{"compound": "O-deficient site (V_O) with 2 F added, close to the a-Al₂O₃/a-InGaZnO₄ interface", "system": "2.0 Å into the amorphous Al2O3 from interface 2", "method": "HISS", "remark": "one site in one model; a lower structure may be missing; not checked against measurements", "ΔE of the passivation reaction with F₂ molecules as reference, E_F = midgap of a-InGaZnO₄ (ΔE < 0 exothermic) [eV]": -4.93, "passivation reaction energy ΔE (reactants 2 HF, product H₂, negative if exothermic), E_F at amorphous InGaZnO₄ midgap [eV]": 1.15}